Computed values

The etch step (*O)3SiCl + HF(g) + H2O(g) → (*O)3SiF + HCl(g) + H2O(g) (HF replacing Cl, with H2O as the proton's relay) on α-cristobalite SiO$_{2}$(101) surface with 4.9 single silanols/nm² (lateral cell size: 1.63 nm²) was studied in HSE06-D3(BJ)//r2SCAN+rVV10 with a ωB97M-V cluster correction (remark: not checked against measurements), where its co-adsorption energy of the two reactant molecules (negative if bound) equals -1.18 eV and its ΔE$_{rxn}$ with reactants and products at infinite separation equals -0.39 eV.